Simulation summary

Crystal	Symmetry	Theory	Result
AgFeMo2O8	C2/c	r2SCAN+U shifted to the HSE06 gap	refractive index for 589 nm light polarised at an angle of 29° to the a-axis 2.12; b-axis refractive index at 589 nm 2.16; refractive index (589 nm, 29° from c) 2.20
C2H12F5N6Sb	C2/m, No. 12	r2SCAN+rVV10 shifted to the HSE06 gap	refractive index (589 nm, 56° from c) 1.51; refractive index for 589 nm light polarised at an angle of 21° to the a-axis 1.57; b-axis refractive index at 589 nm 1.61